CdHgS2 (P3m1, trigonal), uniaxially strained by +2% along [0001], zero transverse strain; DFT-PBEsol (remark: without LO-TO splitting); maximum zone-center phonon frequency (no LO-TO splitting) 282 cm⁻¹
Ru2PdIrSi2 (P-6m2); MACE-MPA-0 (machine-learned potential); elastic constant C11 350.2 GPa; elastic constant C12 401.3 GPa; elastic constant C13 210.7 GPa; elastic constant C33 417.6 GPa; elastic constant C44 75.69 GPa
Sb2TeSe (R-3m, rhombohedral); DFT-PBEsol; heat of formation 0.0 eV/atom
TiHfO4 (Cmmm), on the lattice of GeHfO4; DFT-PBE; lowest ω_opt(Γ) (< 0 if imaginary) -150.5 cm⁻¹; mean electronic dielectric constant ε∞ 6.104; orientationally averaged refractive index in the long-wavelength limit 2.471 [measured: TiHfO4 (orthorhombic, Pbcn): refractive index 2.2 (film, at 550 nm, annealed, XPS Hf:Ti 0.38:0.62)]